Computed values

## MgSnN2 (P-6m2)
PET-OMat-S (machine-learned potential) results
compression modulus: 131 GPa

## beta-cobalt
MEAM (force field) results
compression modulus: 195 GPa
experiment: bulk modulus 187 GPa (fcc)

## tetragonal Li<sub>2</sub>CdSiSe<sub>4</sub> (I-4, #82)
GGA-PBE results
compression modulus: 33 GPa

## hexagonal Ni<sub>4</sub>In (P-6m2, #187)
PET-OMat-S (machine-learned potential) results
compression modulus: 144 GPa

## fcc platinum
r²SCAN results
compression modulus: 273 GPa
experiment: bulk modulus 276 GPa (fcc)

## cubic calcium metatantalate (CaTa<sub>2</sub>O<sub>6</sub>) (Fm-3m, #225)
r²SCAN results
compression modulus: 223 GPa

## hexagonal TaW<sub>2</sub>Mo<sub>2</sub>C<sub>5</sub> (P-6m2, #187)
GGA-PBEsol results
compression modulus: 372 GPa

## monoclinic CoNi<sub>3</sub>SiPb<sub>3</sub> (Pm, #6)
MACE-MPA-0 (machine-learned potential) results
remark: doubtful: it relaxed to a cell whose proportions differ from the given one's by over 8%
compression modulus: 76 GPa

## FePtPd6 (Cmcm)
EAM (force field) results
compression modulus: 197 GPa

## CdZnTe2 (P3m1)
r2SCAN+D3(BJ) results
compression modulus: 46 GPa

## wurtzite indium nitride (P6<sub>3</sub>mc, #186)
GGA-PBEsol results
compression modulus: 136 GPa
experiment: bulk modulus 125 GPa (wurtzite, X-ray diffraction)

## hexagonal RbBiTe<sub>2</sub> (P6<sub>3</sub>/mmc, #194)
GGA-PBEsol results
compression modulus: 27 GPa

## cinnabar-type mercury telluride
SevenNet-0 (machine-learned potential) results
compression modulus: 23 GPa
experiment: HgTe (4-coordinated): bulk modulus 42.3 GPa

## SnSi5 (P3m1)
PET-OMat-S (machine-learned potential) results
compression modulus: 74 GPa

## L12 Ni3Pd (Pm-3m)
WC results
compression modulus: 230 GPa

## trigonal lithium calcium silicate (Li<sub>2</sub>CaSiO<sub>4</sub>) (P3<sub>1</sub>21, #152)
MACE-MPA-0 (machine-learned potential) results
compression modulus: 81 GPa

## rhombohedral ScAl<sub>3</sub>O<sub>6</sub> (R3, #146)
MACE-MPA-0 (machine-learned potential) results
compression modulus: 204 GPa

## trigonal ordered Hg<sub>0.5</sub>Zn<sub>0.5</sub>S (P3m1, #156)
Stillinger-Weber (force field) results
compression modulus: 87 GPa

## hexagonal ordered KCd<sub>0.5</sub>Zn<sub>0.5</sub>P (P-6m2, #187)
GGA-PBEsol results
compression modulus: 36 GPa

## orthorhombic ordered Zn<sub>0.5</sub>Hg<sub>0.5</sub>Se<sub>0.25</sub>S<sub>0.25</sub>Te<sub>0.5</sub> (Pmm2, #25)
SevenNet-0 (machine-learned potential) results
compression modulus: 44 GPa

## K2TaBiO6 (P4/mmm)
PET-MAD-S 1.6 (machine-learned potential) results
compression modulus: 144 GPa

## monoclinic ordered In<sub>0.5</sub>Ga<sub>0.25</sub>Al<sub>0.25</sub>Sb (Cm, #8)
PET-OMat-S (machine-learned potential) results
compression modulus: 41 GPa

## rhombohedral PtNi<sub>3</sub>Al<sub>4</sub> (R3, #146)
GGA-PBEsol results
compression modulus: 176 GPa

## M-yttrium tantalate (C2/c, #15)
GGA-PBE results
compression modulus: 146 GPa